Calculated properties

r2SCAN+D3(BJ) run on monoclinic ordered In0.25Ga0.75Se (Cm), under biaxial strain of -0.8% in the (100) plane finished: mean electron effective mass = 0.14 m_e
rev-vdW-DF2 run on trigonal Ge2As2Te5 (P-3m1), under 0.5 GPa pressure (remark: doubtful: the gap is so narrow that the bands may be inverted) finished: mean electron effective mass = 0.08 m_e
DFT (PBEsol) run on orthorhombic Zr3Ge3N8 (Imm2), +1% uniaxial strain parallel to [001] finished: mean electron effective mass = 0.26 m_e
r2SCAN meta-GGA run on Lu2TaNbO8 (P2) finished: mean electron effective mass = 3.53 m_e
DFT (PBE) run on HfSiC2 (P3m1) finished: mean electron effective mass = 0.60 m_e
DFT-LDA run on orthorhombic Ba2BiTaO6 (Amm2), relaxed from orthorhombic Amm2 (remark: doubtful) finished: mean electron effective mass = 5.14 m_e
PBE+U run on tetragonal SrAl2SnO6 (I-42m) finished: mean electron effective mass = 0.32 m_e
DFT (PBEsol) run on tetragonal Al2GaN3 (I4/mmm) finished: mean electron effective mass = 0.46 m_e
WC+SOC run on beta-PbF2, under biaxial strain of +1.2% in the (001) plane finished: mean electron effective mass = 0.76 m_e
rev-vdW-DF2 run on monoclinic Ge8SSe4Te3 (Pm) finished: mean electron effective mass = 0.24 m_e
PBEsol+D3 run on rhombohedral CdInAlO4 (R3m), +2% strain along [11-20], no Poisson relaxation (remark: doubtful: the differences between the cells may be largely numerical noise or rounding) finished: mean electron effective mass = 0.20 m_e
PBE+D3 run on MgZn4S5 (R3m), -3% biaxial strain in the (0001) plane finished: mean electron effective mass = 0.20 m_e
DFT (PBEsol) run on BaSrZrSnO6 (Pmmm) (remark: doubtful) finished: mean electron effective mass = 0.40 m_e
DFT (PBE) run on Tl6NbAsSe8 (P-43m) finished: mean electron effective mass = 0.40 m_e
GLLB-SC run on trigonal ordered Cd0.5Zn0.5Te (P3m1), +0.8% uniaxial strain parallel to [1-100] finished: mean electron effective mass = 0.10 m_e
DFT (PBEsol) run on SnCdSe2, sheet, +0.75% uniaxial strain along a shortest lattice vector finished: mean electron effective mass = 0.31 m_e
DFT (PBE) run on orthorhombic HfSiO4 (Cmmm), +3% [010]/[100] shear strain finished: mean electron effective mass = 0.53 m_e
DFT (PBEsol) run on InGa2AlO6 (R3), -4.5% biaxial strain in the (0001) plane, other dimensions held finished: mean electron effective mass = 0.29 m_e
PBE+D3(BJ) run on monoclinic MgSn5O6 (Pm), under 5 GPa pressure finished: mean electron effective mass = 0.55 m_e
DFT (PBEsol) run on Ga5AlP6 (Cm), -2% biaxial strain in the (001) plane (remark: doubtful) finished: mean electron effective mass = 0.35 m_e
DFT (PBEsol) run on tetragonal PbTi2SnO6 (P4/mmm) (remark: doubtful) finished: mean electron effective mass = 0.65 m_e
PBE+D3(BJ) run on monoclinic ordered WSe1.5S0.5 (Cm), +3% (100) biaxial strain, out-of-plane dimension fixed (remark: doubtful) finished: mean electron effective mass = 0.47 m_e
WC run on Zr3HfO8 (Pmm2) finished: mean electron effective mass = 0.78 m_e
DFT (PBEsol) run on HfTi3O8 (P2), +1% biaxial strain in the (001) plane (remark: doubtful) finished: mean electron effective mass = 3.26 m_e
DFT (PBEsol) run on trigonal ScCu2InO4 (P-3m1) finished: mean electron effective mass = 0.49 m_e
DFT (PBEsol) run on GeO2 (Pccn), +4.5% biaxial strain in the (001) plane finished: mean electron effective mass = 0.36 m_e
optB88-vdW run on SnSSe, isolated sheet, -1.2% uniaxial strain along the shortest lattice vector finished: mean electron effective mass = 0.36 m_e
DFT (PBE) run on cubic YGe2TaO6 (Fm-3m) finished: mean electron effective mass = 0.29 m_e
DFT (PBE) run on monoclinic WMo3S5Se3 (Cm), under biaxial strain of +2.4% in the (100) plane finished: mean electron effective mass = 0.56 m_e
DFT (PBEsol) run on Ga6P5As (P3m1) (remark: doubtful) finished: mean electron effective mass = 0.32 m_e
rSCAN run on MoSeTe, sheet, +0.75% uniaxial strain in its plane, at right angles to a shortest lattice vector finished: mean electron effective mass = 0.55 m_e
mBJ run on rhombohedral CdFeC2O6 (R-3) (remark: doubtful) finished: mean electron effective mass = 4.79 m_e